Calculated properties

the 180° domain wall on (11-20) in R3c LiNbO3, the Y wall, at -1% biaxial strain across the polar axis / r2SCAN+rVV10 / wall thickness 2ξ for a tanh profile: 2.5 angstrom